Simulation summary

Zr6Ga2Al (space group No. 189) by DFT (r2SCAN) -> energy of formation -0.44 eV/atom
Ba2BiInSe5 (space group Cmc21), Ti substituting for Bi, 25% Ti by DFT (r2SCAN) (remark: doubtful) -> calculated widest gap near the Fermi level 0.798 eV; vs measured: undoped Ba2BiInSe5 (Cmc21): band gap = 1.4 eV
TiZnGa (space group No. 187), (11-20) surface plane, 8.4 Å film by hybrid DFT (HSE06) -> work function 4.62 eV
YGaGe (space group No. 156), (11-20) surface plane, 8.2 Å film by SevenNet-l3i5 (machine-learned potential) -> surface energy 0.74 J/m2
GeSbTe3, P substituting for Sb in a sheet, 1 in 8 by vdW-DF-cx -> work function 4.97 eV
Ba2P (space group No. 227), (001) surface plane, 13.1 Å film by MS-PBEl -> work function 2.15 eV
TiTaAlN (space group No. 187), neutral Ti(Ta) center, 32-atom cell by MVS -> density of states within about 0.4 eV of the Fermi level 0.397 states/eV per atom
VO2, (110) film, about 13 Å thick by hybrid DFT (HSE06) -> net moment 0.33 μB/atom
A15 Ti3Au, In(Ti) center, 1 in 24 by r2SCAN+SOC -> substitution energy 0.71 eV
AlTaSeS3 (space group C2/m) by r2SCAN+D3(BJ) -> density of states within about 0.4 eV of the Fermi level 0.127 states/eV per atom
Fr2PdSe2 (space group No. 71), As(Se) center, 1 in 14 by DFT (r2SCAN) -> net spin moment of the cell 1 μB, largest spin moment on one atom 0.316 μB
Nb2IrCo3 (space group P63/mmc) by hybrid DFT (HSE06) -> density of states within about 0.4 eV of the Fermi level 0.772 states/eV per atom